Simulation summary

TaNbWMo (I4/mmm) was studied in HSE06, where its lowest optical phonon at the zone centre (negative if imaginary) equals 112.2 cm⁻¹. Zn4SeSPo2 (I-4) (+1% uniaxial strain along [110]) was studied in GAM, where its energy relative to the unstrained cell equals 0.365 meV/atom and its uniaxial stress, positive in tension equals 0.507 GPa. Within PBEsol, Ti4ZrC4 (I4/m) is found to have an energy of formation of -0.87 eV/atom. the strontium magnesium oxide SrMg<sub>7</sub>O<sub>8</sub> (P3m1) was studied in r2SCAN+D3(BJ) (remark: without LO-TO splitting), where its top optical phonon equals 609 cm-1.